Simulation summary

Compound, System, Theory, Remark, Result
amorphous In-Ga-Zn oxide (In:Ga:Zn = 4:1:1), "O atom (bonded to 4 In at 2.05 to 2.39 Å), defect-free, quenched sample 7", LAK on r2SCAN geometries, such values missed their lab check; a learned potential made the glass, NQCC C_Q for ¹⁷O 1.91 MHz
amorphous Ga-Zn oxide (Ga:Zn = 1:1), "O atom (bonded to 1 Ga and 3 Zn; 3.05 Å from the defect) at an O vacancy (charge 0; the missing O was bonded to 3 Ga; nearest metals Ga at 1.6 Å, Ga at 1.7 Å, Ga at 2.4 Å, Zn at 3.0 Å and Zn at 3.4 Å)", HSE06 on r2SCAN geometries, such values missed their lab check; a learned potential made the glass, NQCC C_Q for ¹⁷O 3.54 MHz
amorphous In-Ga-Zn oxide (In:Ga:Zn = 3:2:1), "O atom (bonded to 3 In, 1 Ga and 1 Zn at 1.92 to 2.51 Å), defect-free, quenched sample 5", r2SCAN with semicore states, such values missed their lab check; a learned potential made the glass, NQCC C_Q for ¹⁷O 3.09 MHz
amorphous InGaZnO₄ quenched at 3 K/ps, "O atom (bonded to 2 Ga and 1 Zn at 1.80 to 2.00 Å), defect-free, quenched sample 6", LAK on r2SCAN geometries, such values missed their lab check; a learned potential made the glass, NQCC C_Q for ¹⁷O 5.10 MHz
"gallium zinc oxide (amorphous, 2 Ga per 1 Zn)", "O atom (bonded to 2 Ga; 1.63 Å from the defect) at interstitial H (charge -1; as a hydroxyl; nearest metals Zn at 2.3 Å, Ga at 2.4 Å, Ga at 2.5 Å, Zn at 2.6 Å and Ga at 3.3 Å)", r2SCAN, such values missed their lab check; a learned potential made the glass; it may ionize in a larger cell; metals trap two of the electrons, NQCC C_Q for ¹⁷O -4.23 MHz; ηQ 0.78
"indium gallium oxide (amorphous, 1 In per 1 Ga)", "O atom (bonded to 2 In and 1 Ga; 3.45 Å from the defect) at an O vacancy (charge +2; the missing O was bonded to 1 In and 2 Ga; nearest metals Ga at 2.2 Å, Ga at 2.3 Å, In at 2.5 Å, Ga at 2.8 Å and Ga at 3.6 Å)", LAK on r2SCAN geometries, such values missed their lab check; a learned potential made the glass, NQCC C_Q for ¹⁷O 4.24 MHz
amorphous In-Ga-Zn oxide (In:Ga:Zn = 1:4:1), "O atom (bonded to 3 Ga at 1.82 to 2.03 Å), defect-free, quenched sample 4", LAK on r2SCAN geometries, such values missed their lab check; a learned potential made the glass, NQCC C_Q for ¹⁷O -3.95 MHz
In₂O₃ (amorphous), "O atom (bonded to 4 In; 3.12 Å from the defect) at an O vacancy (charge 0; the missing O was bonded to 4 In; nearest metals In at 2.0 Å, In at 2.1 Å, In at 2.3 Å, In at 2.8 Å and In at 3.4 Å)", HSE06 on r2SCAN geometries, such values missed their lab check; a learned potential made the glass; the structure isn't a minimum in HSE06; it may ionize in a larger cell, NQCC C_Q for ¹⁷O -2.10 MHz
amorphous In-Zn oxide (In:Zn = 1:2), "O atom (bonded to 2 In and 3 Zn at 1.96 to 2.46 Å), defect-free, quenched sample 7", LAK on r2SCAN geometries, such values missed their lab check; a learned potential made the glass, NQCC C_Q for ¹⁷O -2.06 MHz
"gallium zinc oxide (amorphous, 1 Ga per 5 Zn)", "O atom (bonded to 3 Ga; 2.86 Å from the defect) at an O vacancy (charge 0; the missing O was bonded to 1 Ga and 3 Zn; nearest metals Ga at 1.6 Å, Zn at 1.7 Å, Zn at 2.6 Å, Zn at 2.8 Å and Ga at 3.2 Å)", LAK on r2SCAN geometries, such values missed their lab check; a learned potential made the glass, NQCC C_Q for ¹⁷O 5.24 MHz
"amorphous mixed oxide of indium, gallium and zinc in the atomic proportions 2:1:3", "O atom (bonded to 1 In, 1 Ga and 2 Zn; 3.02 Å from the defect) at an O vacancy (charge +2; the missing O was bonded to 2 In and 1 Zn; nearest metals In at 2.3 Å, In at 2.5 Å, Zn at 2.8 Å, Ga at 2.9 Å and Ga at 3.0 Å)", HSE06 on r2SCAN geometries, such values missed their lab check; a learned potential made the glass, NQCC C_Q for ¹⁷O 1.74 MHz
amorphous In-Ga oxide (In:Ga = 1:5), "O atom (bonded to 3 Ga; 3.20 Å from the defect) at an O vacancy (charge +2; the missing O was bonded to 1 In and 2 Ga; nearest metals Ga at 2.2 Å, In at 2.3 Å, Ga at 2.7 Å, Ga at 2.9 Å and Ga at 3.3 Å)", HSE06 on r2SCAN geometries, such values missed their lab check; a learned potential made the glass, NQCC C_Q for ¹⁷O 5.69 MHz
"indium gallium oxide (amorphous, 1 In per 2 Ga)", "O atom (bonded to 2 In and 1 Ga; 3.37 Å from the defect) at an O vacancy holding one H (charge -1; as H on metal; the missing O was bonded to 2 In and 2 Ga; nearest metals In at 1.8 Å, Ga at 2.0 Å, In at 2.1 Å, Ga at 2.5 Å and Ga at 3.7 Å)", HSE06 on r2SCAN geometries, "such values missed their lab check; a learned potential made the glass; metals trap two of the electrons, and in HSE06 such forms are almost never as stable as charge +1", NQCC C_Q for ¹⁷O 4.58 MHz
amorphous In-Ga-Zn oxide (In:Ga:Zn = 5:1:6), "O atom (bonded to 2 In and 2 Zn; 3.03 Å from the defect) at an O vacancy (charge 0; the missing O was bonded to 4 Zn; nearest metals Zn at 1.6 Å, Zn at 1.6 Å, Zn at 1.7 Å, Zn at 2.1 Å and Ga at 3.5 Å)", HSE06 on r2SCAN geometries, "such values missed their lab check; a learned potential made the glass; the sign means little, as η is near 1", NQCC C_Q for ¹⁷O 1.43 MHz
amorphous In-Ga oxide (In:Ga = 2:1), "O atom (bonded to 3 In and 1 Ga; 3.82 Å from the defect) at interstitial H (charge +1; as a hydroxyl; nearest metals In at 2.5 Å, In at 2.7 Å, In at 2.7 Å, In at 2.8 Å and In at 2.9 Å)", HSE06 on r2SCAN geometries, such values missed their lab check; a learned potential made the glass, NQCC C_Q for ¹⁷O -3.47 MHz
"gallium zinc oxide (amorphous, 5 Ga per 1 Zn)", "O atom (bonded to 3 Ga; 3.97 Å from the defect) at interstitial H (charge +1; as a hydroxyl; nearest metals Ga at 2.4 Å, Ga at 2.5 Å, Ga at 2.7 Å, Ga at 3.1 Å and Ga at 3.4 Å)", HSE06 on r2SCAN geometries, such values missed their lab check; a learned potential made the glass; includes a lasting rearrangement of the glass, NQCC C_Q for ¹⁷O 4.73 MHz
"amorphous mixed oxide of indium, gallium and zinc in the atomic proportions 1:2:1", "O atom (neighbours Zn at 1.96 Å (which has 4 O), Ga at 1.97 Å (5 O), Ga at 1.97 Å (5 O); 2.56 Å from the defect) at an O vacancy holding one H (charge +1; as H on metal; the missing O was bonded to 1 In and 2 Zn; nearest metals Zn at 1.9 Å, In at 1.9 Å, Zn at 1.9 Å, Ga at 3.5 Å and Ga at 3.7 Å)", LAK on r2SCAN geometries, such values missed their lab check; a learned potential made the glass; includes a lasting rearrangement of the glass, NQCC C_Q for ¹⁷O 5.02 MHz; ηQ 0.46
"indium zinc oxide (amorphous, 2 In per 1 Zn)", "O atom (bonded to 4 In; 2.04 Å from the defect) at an O vacancy (charge +2; the missing O was bonded to 3 In; nearest metals In at 1.9 Å, In at 2.2 Å, In at 2.5 Å, In at 3.0 Å and In at 3.2 Å)", LAK on r2SCAN geometries, such values missed their lab check; a learned potential made the glass, NQCC C_Q for ¹⁷O 2.87 MHz
"amorphous mixed oxide of indium, gallium and zinc in the atomic proportions 3:1:1", "O atom (bonded to 2 In and 1 Ga; to 3 In and 1 Ga without the defect; 2.59 Å from the defect) at an O vacancy with one H 3.6 Å away (charge -1; as H on metal; the missing O was bonded to 3 In; the metals nearest to the vacant site are Ga at 1.7 Å, In at 1.7 Å, In at 2.3 Å, In at 3.1 Å and In at 3.1 Å)", LAK on r2SCAN geometries, "such values missed their lab check; a learned potential made the glass; it may ionize in a larger cell; metals trap two of the electrons, and in HSE06 such forms are almost never as stable as charge +1", NQCC C_Q for ¹⁷O 4.49 MHz
Ga₂O₃ (amorphous), "O atom (bonded to 3 Ga at 1.87 to 1.97 Å), defect-free, quenched sample 8", LAK on r2SCAN geometries, such values missed their lab check; a learned potential made the glass, NQCC C_Q for ¹⁷O 5.38 MHz
"indium zinc oxide (amorphous, 1 In per 5 Zn)", "O atom (neighbours Zn at 1.94 Å (which has 3 O), Zn at 1.98 Å (4 O), Zn at 2.05 Å (4 O), Zn at 2.25 Å (3 O); 2.91 Å from the defect) at an O vacancy (charge 0; the missing O was bonded to 1 In and 3 Zn; nearest metals Zn at 1.5 Å, Zn at 2.0 Å, Zn at 2.4 Å, In at 2.5 Å and Zn at 3.1 Å)", HSE06 on r2SCAN geometries, such values missed their lab check; a learned potential made the glass, NQCC C_Q for ¹⁷O -2.60 MHz; ηQ 0.58
"amorphous mixed oxide of indium, gallium and zinc in the atomic proportions 2:3:1", "O atom (bonded to 2 In and 1 Zn; 3.25 Å from the defect) at an O vacancy with one H 6.0 Å away (charge -1; as H on metal; the missing O was bonded to 1 In and 2 Ga; the metals nearest to the vacant site are In at 2.0 Å, Zn at 2.3 Å, Ga at 2.5 Å, Ga at 3.0 Å and In at 3.1 Å)", HSE06 on r2SCAN geometries, "such values missed their lab check; a learned potential made the glass; it may ionize in a larger cell; metals trap two of the electrons, and in HSE06 such forms are almost never as stable as charge +1", NQCC C_Q for ¹⁷O 5.47 MHz
"indium zinc oxide (amorphous, 5 In per 1 Zn)", "O atom (bonded to 3 In and 1 Zn; 3.12 Å from the defect) at interstitial H (charge -1; as H on metal; nearest metals Zn at 1.8 Å, In at 2.0 Å, In at 3.3 Å, In at 3.3 Å and In at 3.4 Å)", LAK on r2SCAN geometries, such values missed their lab check; a learned potential made the glass; usually not the lowest form at this charge, NQCC C_Q for ¹⁷O -1.79 MHz
amorphous In-Ga-Zn oxide (In:Ga:Zn = 3:1:2), "O atom (bonded to 1 In, 1 Ga and 1 Zn; 2.72 Å from the defect) at an O vacancy with one H 3.3 Å away (charge -1; as H on metal; the missing O was bonded to 3 In and 1 Zn; the metals nearest to the vacant site are In at 1.7 Å, In at 2.1 Å, In at 2.5 Å, In at 2.7 Å and Zn at 3.7 Å)", r2SCAN, "such values missed their lab check; a learned potential made the glass; it may ionize in a larger cell; metals trap two of the electrons, and in HSE06 such forms are almost never as stable as charge +1", NQCC C_Q for ¹⁷O 5.53 MHz; ηQ 0.72
"indium zinc oxide (amorphous, 1 In per 3 Zn)", "O atom (bonded to 1 In and 3 Zn; 3.50 Å from the defect) at an O vacancy (charge 0; the missing O was bonded to 1 In and 3 Zn; nearest metals In at 1.7 Å, Zn at 1.8 Å, Zn at 2.1 Å, Zn at 2.5 Å and In at 3.3 Å)", r2SCAN, such values missed their lab check; a learned potential made the glass; it may ionize in a larger cell, NQCC C_Q for ¹⁷O -2.47 MHz; ηQ 0.84
"amorphous mixed oxide of indium, gallium and zinc in the atomic proportions 2:1:2", "O atom (bonded to 1 In, 1 Ga and 2 Zn; 3.36 Å from the defect) at an O vacancy holding one H (charge +1; as H on metal; the missing O was bonded to 2 In and 1 Zn; nearest metals In at 2.1 Å, Zn at 2.5 Å, Zn at 2.6 Å, In at 2.7 Å and Zn at 3.2 Å)", r2SCAN, such values missed their lab check; a learned potential made the glass, NQCC C_Q for ¹⁷O 1.93 MHz; ηQ 0.26
"amorphous mixed oxide of indium, gallium and zinc in the atomic proportions 4:2:3", "O atom (bonded to 2 In, 1 Ga and 1 Zn; 3.57 Å from the defect) at an O vacancy (charge +2; the missing O was bonded to 1 In, 1 Ga and 1 Zn; nearest metals In at 2.3 Å, Zn at 2.7 Å, Zn at 2.7 Å, Ga at 3.2 Å and Ga at 3.4 Å)", LAK on r2SCAN geometries, such values missed their lab check; a learned potential made the glass; includes a lasting rearrangement of the glass, NQCC C_Q for ¹⁷O 3.06 MHz
"indium gallium oxide (amorphous, 3 In per 1 Ga)", "O atom (bonded to 3 In and 1 Ga; 3.01 Å from the defect) at interstitial H (charge -1; as H on metal; nearest metals Ga at 1.7 Å, In at 2.3 Å, Ga at 2.9 Å, Ga at 3.2 Å and In at 3.3 Å)", HSE06 on r2SCAN geometries, "such values missed their lab check; a learned potential made the glass; usually not the lowest form at this charge; the sign means little, as η is near 1", NQCC C_Q for ¹⁷O -1.74 MHz
amorphous In-Zn oxide (In:Zn = 1:1), "O atom (bonded to 4 Zn; 3.97 Å from the defect) at an O vacancy with one H 2.3 Å away (charge -1; as H on metal; the missing O was bonded to 1 In and 3 Zn; the metals nearest to the vacant site are In at 1.5 Å, Zn at 1.7 Å, Zn at 1.9 Å, Zn at 2.4 Å and Zn at 3.4 Å)", HSE06 on r2SCAN geometries, "such values missed their lab check; a learned potential made the glass; it may ionize in a larger cell; metals trap two of the electrons, and in HSE06 such forms are almost never as stable as charge +1", NQCC C_Q for ¹⁷O 2.15 MHz
"amorphous mixed oxide of indium, gallium and zinc in the atomic proportions 1:3:6", "O atom (bonded to 1 In, 1 Ga and 1 Zn; 3.83 Å from the defect) at an O vacancy holding one H (charge -1; as H on metal; the missing O was bonded to 3 In and 1 Zn; nearest metals In at 2.1 Å, Zn at 2.3 Å, In at 2.4 Å, In at 2.4 Å and In at 3.1 Å)", r2SCAN, "such values missed their lab check; a learned potential made the glass; it may ionize in a larger cell; metals trap two of the electrons, and in HSE06 such forms are almost never as stable as charge +1", NQCC C_Q for ¹⁷O 4.77 MHz; ηQ 0.88